First-principles data

α-cristobalite SiO2(101) surface with 4.9 single silanol groups per nm², band of the symmetric Si-C stretch of CH3 bonded to Si (one mode per cell) at the reacting site after the step O-H* + SiMe3(NEt2) → O-SiMe2(NEt2)* + CH4, 1.6 nm² cell / r2SCAN+rVV10 (remark: the product may have lower forms) / average length of the stretching bonds 1.854 Å / longitudinal interatomic force constant (Cartesian IFC) of the bond 15.6 eV/Å²
bare r-TiO2(110) (r = rutile), reaction Ti(tfac)4* + 4 H* (on O) → Ti vacancy holding 4 H + Ti(tfac)4(g) (tfac = trifluoroacetylacetonate) at a top Ti atom (originally bonded to 5 O), 1.15 nm² cell / HSE06-D3(BJ)//r2SCAN+rVV10 (remark: not checked against measurements; crowded by its periodic images; sensitive to the slab's thickness) / etch product desorption energy 3.08 eV
clean α-Al2O3(0001), Cl atom (bonded to Nb, and to Al of the surface; one of 3 alike) of intact adsorbed NbCl5, coverage 0.73 per nm² / r2SCAN+rVV10 (remark: at best metastable, as a reacted form is lower) / length of the Cl–Nb bond 2.54 Å / interatomic distance of the Cl-Al bond (adsorbate to substrate) 2.22 Å / height relative to the topmost heavy atom of the surface before adsorption 2.4 Å
clean (10-10)-oriented AlN surface, Cl atom (in Cl4Ta; bonded to Ta, and to Al of the surface; one of 3 alike) of reacted TaCl5 (split into Cl4Ta (on Al and N) and Cl (on Al)), coverage 1.08 per nm² / HSE06 ΔSCF on r2SCAN+rVV10 geometries (remark: its lab check passed, but had no case like this; other products may be lower) / EB(Cl 2p3/2) (adsorbate-free surface E_vac = 0, calibrated to one experimental line) 204.56 eV
beta-Ga2O3, Hf(Ga)-Mg(Ga) complex, charge +1, spin 1/2, on the Ga site with 6 O at a mean 2.00 Å and the Ga site with 6 O at a mean 2.00 Å, about C1 symmetry, nucleus: O with 2 Ga at 1.81 to 1.82 Å and 1 Mg at 1.98 Å, 2.89 Å from the atom with the most spin / r2SCAN on HSE06 geometries (remark: in a test radical the isotropic part was over 25% off the all-electron value) / isotropic ¹⁷O HFCC -8.19 MHz / anisotropic part b of the ¹⁷O hyperfine interaction (A∥ = a_iso + 2b) -9.42 MHz
HfO2 in Pca21, N on O's site next to N on O's site, charge +1, at a 3-fold site of O, C1 symmetry, local vibrational mode: the only one, mainly a stretch of N-N / r2SCAN / proportion of the vibrational mode's kinetic energy carried by the other atom of the defect's N pair 0.51 / KE(N)/KE(mode) for one of the defect's two N atoms 0.48
individual Ta atom on the (100) surface of Pd / PBEsol / shortest adatom–Pd bond length at the saddle point of the hop with the lowest activation energy 2.24 Å / vertical distance above the clean surface's outermost atom at the saddle of the minimum-barrier hop 1.44 Å / Bader charge at the saddle point of the lowest-barrier hop 1.10 e / absolute Hirshfeld spin moment of the adatom at the saddle point of the easiest hop 0.00 μB
polar Pca2₁ phase of ZrO2 with 3.12 cat.% Ca and 3.12 cat.% W, stress-free, one quasi-random Zr30CaWO64 cell / HSE06 on r2SCAN+rVV10 geometries (remark: not checked against measurements) / calculated band gap Eg (counting any defect levels) 3.93 eV
splitting of chemisorbed CH3F into adsorbed CH3 and a fluorine adatom on Al-terminated NiAl(100) / rev-vdW-DF2 (remark: this method missed its lab check; a structure isn't fully relaxed; the program warned about an electronic state) / forward activation barrier from the adsorbed reactant 0.26 eV / transition-state level on the energy profile, with the gas-phase reactant as zero -0.14 eV
gaseous Hf(NiPr2)(OMe)3, name: (diisopropylamido)trimethoxohafnium / ωB97M-V//ωB97X-D3(BJ) (remark: not checked against measurements) / VIE 7.41 eV / adiabatic ionization energy (AIE) 6.89 eV
TiN(111), with a full layer of O in the places of the next N, and H on one O in three, Cl atom (bonded to Ta; one of 4 alike) of intact adsorbed TaCl5, coverage 1.08 per nm² / RPBE ΔSCF on r2SCAN+rVV10 geometries (remark: its lab check passed, but had no case like this; an idealized termination; a bond of the surface opens) / Cl 2p3/2 BE (vs. EF, one-point calibration to experiment) 198.88 eV
additional Ti atom in porous low-k organosilicate (SiCOH) containing two CH3 groups for every three Si, Fermi level at mid-gap / r2SCAN+rVV10 on r2SCAN geometries (remark: not checked against measurements; the glass is a bond-switching model; a higher charge may be more stable) / energetically favoured charge state 1 e